| compound | symmetry | case | method | bulk modulus [GPa] | experiment |
|---|---|---|---|---|---|
| niobium tetratelluride | P4/mcc | - | PBE | 33 | - |
| B3P2Sb | Imm2 | - | PBE | 137 | - |
| ordered Nb₀.₅Ta₀.₅Si | P4/mmm | - | PET-OMat-S (machine-learned potential) | 145 | - |
| simple cubic tin | - | at 1 GPa | PBE+D3(BJ) | 58 | Sn (I41/amd) at ambient pressure: bulk modulus 53 GPa |
| HfMn6Ga6 | P6/mmm | - | PET-OMat-S (machine-learned potential) | 109 | - |
| HgMg₂SeTe₂ | I4̄m2 | lattice fixed to that of HgCd₂SeTe₂ | PET-OMAD-S (machine-learned potential) | 35 | - |
| CaTiO₂S | P3m1 | - | MACE-MPA-0 (machine-learned potential) | 109 | - |
| rock-salt TiC | Fm-3m | - | LDA | 285 | bulk modulus 242 GPa (cubic, polycrystal, 293 K) |